Simulation summary

compound; symmetry; system; method; average DOS within approximately ±0.2 eV of the Fermi level [states/eV per atom]
Ag1 Mg2 Sr1; Cmcm; (001)-oriented surface, 16.9 Å thick film; mTASK; 0.390